Simulation summary

## La₃HfBi₅ (space group P6₃/mcm), r2SCAN lattice parameters and atomic positions
LAK results
remark: without dispersion, so weakly bound layers or chains may lie too far apart
ballistic conductance per area (across the (0001) plane): 0.271 ×10¹⁵ S/m²
ballistic conductance per area (across the (10-10) plane): 0.107 ×10¹⁵ S/m²
ballistic conductance per area (across the (11-20) plane): 0.108 ×10¹⁵ S/m²
ballistic conductance per area (across the (10-11) plane): 0.236 ×10¹⁵ S/m²

## Bi2Nb3S6 (space group P63/mcm), r2SCAN structure
r2SCAN with spin–orbit coupling results
ballistic conductance per area (across the (0001) plane): 0.116 ×10¹⁵ S/m²
ballistic conductance per area (across the (10-10) plane): 0.200 ×10¹⁵ S/m²
ballistic conductance per area (across the (11-20) plane): 0.203 ×10¹⁵ S/m²
ballistic conductance per area (across the (10-11) plane): 0.202 ×10¹⁵ S/m²

## Pt2Mo-type VNi₂ (space group Immm), r2SCAN-optimized geometry with lattice parameters a < b < c
HSE06 hybrid DFT results
ballistic conductance per area (across the (001) plane): 0.686 ×10¹⁵ S/m²
ballistic conductance per area (across the (100) plane): 1.48 ×10¹⁵ S/m²
ballistic conductance per area (across the (010) plane): 1.14 ×10¹⁵ S/m²
ballistic conductance per area (across the (110) plane): 1.38 ×10¹⁵ S/m²
ballistic conductance per area (across the (101) plane): 1.43 ×10¹⁵ S/m²
ballistic conductance per area (across the (011) plane): 1.07 ×10¹⁵ S/m²

## Ta₂Be₁₇ (space group R-3m), r2SCAN lattice parameters and atomic positions
LAK results
ballistic conductance per area (across the (0001) plane): 0.501 ×10¹⁵ S/m²
ballistic conductance per area (across the (10-10) plane): 0.465 ×10¹⁵ S/m²
ballistic conductance per area (across the (11-20) plane): 0.462 ×10¹⁵ S/m²
ballistic conductance per area (across the (10-11) plane): 0.479 ×10¹⁵ S/m²

## Li₂La₂Si₃ (space group Cmcm), r2SCAN-relaxed structure, a < c < b
r2SCAN with spin–orbit coupling results
ballistic conductance per area (across the (111) plane): 0.0993 ×10¹⁵ S/m²

## Ba₃CrN₃ (space group P6₃/m), r2SCAN lattice parameters and atomic positions
DFT (PBEsol) results
remark: the structure isn't fully relaxed
ballistic conductance per area (across the (0001) plane): 0.129 ×10¹⁵ S/m²
ballistic conductance per area (across the (10-10) plane): 0.0169 ×10¹⁵ S/m²
ballistic conductance per area (across the (11-20) plane): 0.0168 ×10¹⁵ S/m²
ballistic conductance per area (across the (10-11) plane): 0.103 ×10¹⁵ S/m²

## SrGa₂ (space group P6/mmm), r2SCAN lattice parameters and atomic positions
r2SCAN meta-GGA results
ballistic conductance per area (across the (0001) plane): 0.222 ×10¹⁵ S/m²
ballistic conductance per area (across the (10-10) plane): 0.397 ×10¹⁵ S/m²
ballistic conductance per area (across the (11-20) plane): 0.394 ×10¹⁵ S/m²
ballistic conductance per area (across the (10-11) plane): 0.347 ×10¹⁵ S/m²

## NbRh3 (space group Pm-3m)
HSE06 hybrid DFT results
remark: not checked against measurements
ballistic conductance per area (across the (001) plane): 0.715 ×10¹⁵ S/m²
ballistic conductance per area (across the (110) plane): 0.693 ×10¹⁵ S/m²
ballistic conductance per area (across the (111) plane): 0.697 ×10¹⁵ S/m²
ballistic conductance per area (mean over all planes): 0.701 ×10¹⁵ S/m²

## HfSiTe (space group P4/nmm), r2SCAN lattice parameters and atomic positions
HSE06 hybrid DFT results
remark: without dispersion, so weakly bound layers or chains may lie too far apart
ballistic conductance per area (across the (001) plane): 0.0590 ×10¹⁵ S/m²
ballistic conductance per area (across the (100) plane): 0.334 ×10¹⁵ S/m²
ballistic conductance per area (across the (110) plane): 0.314 ×10¹⁵ S/m²
ballistic conductance per area (across the (101) plane): 0.316 ×10¹⁵ S/m²
ballistic conductance per area (across the (111) plane): 0.305 ×10¹⁵ S/m²

## Lu2ReC2 (space group Pnma), r2SCAN structure, axes b < a < c
r2SCAN meta-GGA results
ballistic conductance per area (across the (001) plane): 0.240 ×10¹⁵ S/m²
ballistic conductance per area (across the (100) plane): 0.316 ×10¹⁵ S/m²
ballistic conductance per area (across the (010) plane): 0.315 ×10¹⁵ S/m²
ballistic conductance per area (across the (110) plane): 0.331 ×10¹⁵ S/m²
ballistic conductance per area (across the (101) plane): 0.285 ×10¹⁵ S/m²
ballistic conductance per area (across the (011) plane): 0.323 ×10¹⁵ S/m²

## InTaS2 (space group P-6m2), r2SCAN structure
HSE06 hybrid DFT results
ballistic conductance per area (across the (0001) plane): 0.206 ×10¹⁵ S/m²
ballistic conductance per area (across the (10-10) plane): 0.388 ×10¹⁵ S/m²
ballistic conductance per area (across the (11-20) plane): 0.385 ×10¹⁵ S/m²
ballistic conductance per area (across the (10-11) plane): 0.388 ×10¹⁵ S/m²

## La₃Pt₄Zn₄ (space group Immm), r2SCAN-optimized geometry with lattice parameters a < b < c
HSE06 hybrid DFT results
ballistic conductance per area (across the (111) plane): 0.468 ×10¹⁵ S/m²

## LuIr₃B₂ (space group P6/mmm), r2SCAN lattice parameters and atomic positions
LAK results
ballistic conductance per area (across the (0001) plane): 0.606 ×10¹⁵ S/m²
ballistic conductance per area (across the (10-10) plane): 0.340 ×10¹⁵ S/m²
ballistic conductance per area (across the (11-20) plane): 0.342 ×10¹⁵ S/m²
ballistic conductance per area (across the (10-11) plane): 0.558 ×10¹⁵ S/m²

## ScPdGa (space group Pnma), r2SCAN cell and atomic positions, with c > a > b
r2SCAN with spin–orbit coupling results
ballistic conductance per area (across the (001) plane): 0.403 ×10¹⁵ S/m²
ballistic conductance per area (across the (100) plane): 0.651 ×10¹⁵ S/m²
ballistic conductance per area (across the (010) plane): 0.529 ×10¹⁵ S/m²
ballistic conductance per area (across the (110) plane): 0.618 ×10¹⁵ S/m²
ballistic conductance per area (across the (101) plane): 0.607 ×10¹⁵ S/m²
ballistic conductance per area (across the (011) plane): 0.503 ×10¹⁵ S/m²

## rock-salt HfN (space group Fm-3m)
DFT (PBEsol) results
remark: not checked against measurements
ballistic conductance per area (across the (001) plane): 1.08 ×10¹⁵ S/m²
ballistic conductance per area (across the (110) plane): 1.18 ×10¹⁵ S/m²
ballistic conductance per area (across the (111) plane): 1.21 ×10¹⁵ S/m²
ballistic conductance per area (mean over all planes): 1.16 ×10¹⁵ S/m²

## Heusler Cu2TiIn (space group Fm-3m), r2SCAN structure
r2SCAN meta-GGA results
ballistic conductance per area (across the (001) plane): 0.565 ×10¹⁵ S/m²
ballistic conductance per area (across the (110) plane): 0.598 ×10¹⁵ S/m²
ballistic conductance per area (across the (111) plane): 0.639 ×10¹⁵ S/m²

## CaCu5-type SrCu5 (space group P6/mmm), r2SCAN structure
LAK results
ballistic conductance per area (across the (0001) plane): 0.847 ×10¹⁵ S/m²
ballistic conductance per area (across the (10-10) plane): 0.574 ×10¹⁵ S/m²
ballistic conductance per area (across the (11-20) plane): 0.599 ×10¹⁵ S/m²
ballistic conductance per area (across the (10-11) plane): 0.803 ×10¹⁵ S/m²

## LaRh (space group Cmcm), r2SCAN-relaxed structure, a < c < b
DFT (PBEsol) results
ballistic conductance per area (across the (001) plane): 0.328 ×10¹⁵ S/m²
ballistic conductance per area (across the (100) plane): 0.284 ×10¹⁵ S/m²
ballistic conductance per area (across the (010) plane): 0.209 ×10¹⁵ S/m²
ballistic conductance per area (across the (110) plane): 0.280 ×10¹⁵ S/m²
ballistic conductance per area (across the (101) plane): 0.302 ×10¹⁵ S/m²
ballistic conductance per area (across the (011) plane): 0.325 ×10¹⁵ S/m²

## Sr₂PbGe₂ (space group Cmmm), r2SCAN-relaxed structure, a < c < b
r2SCAN meta-GGA results
ballistic conductance per area (across the (001) plane): 0.283 ×10¹⁵ S/m²
ballistic conductance per area (across the (100) plane): 0.316 ×10¹⁵ S/m²
ballistic conductance per area (across the (010) plane): 0.245 ×10¹⁵ S/m²
ballistic conductance per area (across the (110) plane): 0.324 ×10¹⁵ S/m²
ballistic conductance per area (across the (101) plane): 0.344 ×10¹⁵ S/m²
ballistic conductance per area (across the (011) plane): 0.295 ×10¹⁵ S/m²

## Re₃Ge₇ (space group Cmcm), r2SCAN-optimized geometry with lattice parameters a < b < c
LAK results
ballistic conductance per area (across the (111) plane): 0.149 ×10¹⁵ S/m²

## HfRe₂ (space group P6₃/mmc), r2SCAN lattice parameters and atomic positions
r2SCAN with spin–orbit coupling results
ballistic conductance per area (across the (0001) plane): 0.551 ×10¹⁵ S/m²
ballistic conductance per area (across the (10-10) plane): 0.524 ×10¹⁵ S/m²
ballistic conductance per area (across the (11-20) plane): 0.537 ×10¹⁵ S/m²
ballistic conductance per area (across the (10-11) plane): 0.546 ×10¹⁵ S/m²

## L12 YPd3 (space group Pm-3m), r2SCAN structure
r2SCAN meta-GGA results
ballistic conductance per area (across the (001) plane): 0.418 ×10¹⁵ S/m²
ballistic conductance per area (across the (110) plane): 0.449 ×10¹⁵ S/m²
ballistic conductance per area (across the (111) plane): 0.477 ×10¹⁵ S/m²

## SrMgPt (space group Pnma), r2SCAN cell and atomic positions, with c > a > b
r2SCAN meta-GGA results
ballistic conductance per area (across the (001) plane): 0.297 ×10¹⁵ S/m²
ballistic conductance per area (across the (100) plane): 0.286 ×10¹⁵ S/m²
ballistic conductance per area (across the (010) plane): 0.340 ×10¹⁵ S/m²
ballistic conductance per area (across the (110) plane): 0.355 ×10¹⁵ S/m²
ballistic conductance per area (across the (101) plane): 0.287 ×10¹⁵ S/m²
ballistic conductance per area (across the (011) plane): 0.343 ×10¹⁵ S/m²

## CaPdSn₂ (space group Cmcm), r2SCAN-relaxed structure, a < c < b
LAK results
ballistic conductance per area (across the (111) plane): 0.406 ×10¹⁵ S/m²

## orthorhombic WTe₂, r2SCAN-optimized geometry with lattice parameters a < b < c
r2SCAN meta-GGA results
remark: without dispersion, so weakly bound layers or chains may lie too far apart; its Fermi surface is small, so slight doping could change this greatly
ballistic conductance per area (across the (111) plane): 0.0392 ×10¹⁵ S/m²

## ScPtGa (space group Pnma), r2SCAN structure, axes b < a < c
r2SCAN meta-GGA results
ballistic conductance per area (across the (001) plane): 0.388 ×10¹⁵ S/m²
ballistic conductance per area (across the (100) plane): 0.646 ×10¹⁵ S/m²
ballistic conductance per area (across the (010) plane): 0.534 ×10¹⁵ S/m²
ballistic conductance per area (across the (110) plane): 0.613 ×10¹⁵ S/m²
ballistic conductance per area (across the (101) plane): 0.594 ×10¹⁵ S/m²
ballistic conductance per area (across the (011) plane): 0.508 ×10¹⁵ S/m²

## Sc₃Ni₄Si₄ (space group Immm), r2SCAN-optimized geometry with lattice parameters a < b < c
r2SCAN meta-GGA results
ballistic conductance per area (across the (001) plane): 0.340 ×10¹⁵ S/m²
ballistic conductance per area (across the (100) plane): 0.410 ×10¹⁵ S/m²
ballistic conductance per area (across the (010) plane): 0.266 ×10¹⁵ S/m²
ballistic conductance per area (across the (110) plane): 0.381 ×10¹⁵ S/m²
ballistic conductance per area (across the (101) plane): 0.403 ×10¹⁵ S/m²
ballistic conductance per area (across the (011) plane): 0.290 ×10¹⁵ S/m²

## Ti₂SnC MAX phase (space group P6₃/mmc)
r2SCAN meta-GGA results
remark: not checked against measurements
ballistic conductance per area (across the (0001) plane): 0.322 ×10¹⁵ S/m²
ballistic conductance per area (across the (10-10) plane): 0.639 ×10¹⁵ S/m²
ballistic conductance per area (across the (11-20) plane): 0.640 ×10¹⁵ S/m²
ballistic conductance per area (across the (10-11) plane): 0.642 ×10¹⁵ S/m²
ballistic conductance per area (mean over all planes): 0.572 ×10¹⁵ S/m²

## β′-AgCd, r2SCAN lattice parameters and atomic positions
LAK results
remark: the lattice has imaginary phonons at 295 K in one or more functionals
ballistic conductance per area (across the (001) plane): 0.821 ×10¹⁵ S/m²
ballistic conductance per area (across the (110) plane): 0.800 ×10¹⁵ S/m²
ballistic conductance per area (across the (111) plane): 0.851 ×10¹⁵ S/m²

## Sc₅Pt₉Si₇ (space group P-6), r2SCAN lattice parameters and atomic positions
DFT (PBEsol) results
ballistic conductance per area (across the (0001) plane): 0.140 ×10¹⁵ S/m²
ballistic conductance per area (across the (10-10) plane): 0.0852 ×10¹⁵ S/m²
ballistic conductance per area (across the (11-20) plane): 0.0860 ×10¹⁵ S/m²
ballistic conductance per area (across the (10-11) plane): 0.133 ×10¹⁵ S/m²

## Mg2TiIr5B2 (space group P4/mbm), r2SCAN structure
HSE06 hybrid DFT results
ballistic conductance per area (across the (001) plane): 0.428 ×10¹⁵ S/m²
ballistic conductance per area (across the (100) plane): 0.271 ×10¹⁵ S/m²
ballistic conductance per area (across the (110) plane): 0.255 ×10¹⁵ S/m²
ballistic conductance per area (across the (101) plane): 0.418 ×10¹⁵ S/m²
ballistic conductance per area (across the (111) plane): 0.412 ×10¹⁵ S/m²

## BaMo3Se3 (space group P63/m), r2SCAN structure
LAK results
ballistic conductance per area (across the (0001) plane): 0.333 ×10¹⁵ S/m²
ballistic conductance per area (across the (10-10) plane): 0.0227 ×10¹⁵ S/m²
ballistic conductance per area (across the (11-20) plane): 0.0222 ×10¹⁵ S/m²
ballistic conductance per area (across the (10-11) plane): 0.291 ×10¹⁵ S/m²